Calculated properties

HSE06-D3(BJ)//r²SCAN+rVV10 gives the reaction O-H* + AsCl3 → O-AsCl2* + HCl (first ligand exchange) on α-cristobalite SiO₂(101) surface with 4.9 single silanol groups/nm² (1.63 nm² surface cell) (remark: r2SCAN+rVV10 missed its lab check on barriers) an E_act (adsorbed reactants → TS) of 0.96 eV, a ΔE‡ relative to separated reactants of 0.31 eV, an activation barrier for the reverse reaction, starting from the adsorbed products of 0.57 eV and a maximum rise in energy from any state to a later one on the full reaction and desorption profile of 0.96 eV.